We ran r2SCAN on BaTe2O6 [Cmcm] and found that its volumetric mass density is 6.12 g/cc, its energy above the convex hull of competing phases is -21 meV per atom and its cohesive energy per atom is 4.30 eV/atom.

We ran r2SCAN on LaVOTe2 [C2/m] and found that its volumetric mass density is 6.64 g/cc, its energy above the convex hull of competing phases is 58 meV per atom, its cohesive energy per atom is 5.08 eV/atom and its electronic DOS g(E_F) is 0.38 per eV per atom.

When CuMnVO4 [Cmcm] is calculated with r2SCAN+U, the volumetric mass density is 4.79 g/cc and the energy above the convex hull of competing phases is 24 meV per atom.

When brannerite-type CdV2O6 [C2/m] is calculated with r2SCAN, the volumetric mass density is 4.80 g/cc, the energy above the convex hull of competing phases is -12 meV per atom and the cohesive energy per atom is 5.35 eV/atom. In the lab, it shows a density of 4280 kg/m³.

When CrHfF6 [I4/mmm] is calculated with r2SCAN+rVV10, the volumetric mass density is 4.19 g/cc, the energy above the convex hull of competing phases is 94 meV per atom and the cohesive energy per atom is 5.49 eV/atom.

When CaBe2Se3 [Cmc21] is calculated with r2SCAN+rVV10, the volumetric mass density is 3.84 g/cc, the energy above the convex hull of competing phases is 137 meV per atom and the cohesive energy per atom is 4.29 eV/atom.

When MgAl2Cl8 [C2/c] is calculated with r2SCAN+rVV10, the volumetric mass density is 2.16 g/cc, the energy above the convex hull of competing phases is 20 meV per atom and the cohesive energy per atom is 3.74 eV/atom.

We ran r2SCAN+rVV10 on LiBC2 [Amm2] and found that its volumetric mass density is 2.12 g/cc, its cohesive energy per atom is 6.13 eV/atom and its electronic DOS g(E_F) is 0.029 per eV per atom.

We ran r2SCAN+rVV10 on rhombohedral VI3 [R-3] and found that its volumetric mass density is 5.13 g/cc and its cohesive energy per atom is 3.01 eV/atom. In the lab, it shows a density of 5.21 g/cm³ (rhombohedral).

When Be2C [Fm-3m] is calculated with r2SCAN, the volumetric mass density is 2.47 g/cc, the energy above the convex hull of competing phases is -289 meV per atom and the cohesive energy per atom is 5.36 eV/atom. When it is measured, the density is 2.4 g/cm³ and the cohesive energy is 5.12 eV per atom (cubic, atomization energy from thermochemical data at 298 K).

We ran r2SCAN on Ca2Mn3Fe [C2] and found that its volumetric mass density is 3.99 g/cc, its energy above the convex hull of competing phases is 190 meV per atom, its cohesive energy per atom is 2.90 eV/atom and its electronic DOS g(E_F) is 0.71 per eV per atom.

We ran r2SCAN on ScTiN2 [R-3m] and found that its volumetric mass density is 4.85 g/cc, its energy above the convex hull of competing phases is -1 meV per atom and its electronic DOS g(E_F) is 0.33 per eV per atom.

We ran r2SCAN+U on MnFeF6 [P-421m] and found that its volumetric mass density is 3.66 g/cc.

When Sr3CdO4 [Pm-3m] is calculated with r2SCAN, the volumetric mass density is 5.65 g/cc, the energy above the convex hull of competing phases is 39 meV per atom and the cohesive energy per atom is 4.74 eV/atom.

We ran rev-vdW-DF2 on Tl4TaS4Br [I-4] and found that its volumetric mass density is 6.26 g/cc.

We ran r2SCAN+rVV10 on ZrRuCl8 [P-1] and found that its volumetric mass density is 3.04 g/cc, its energy above the convex hull of competing phases is 55 meV per atom and its cohesive energy per atom is 3.74 eV/atom.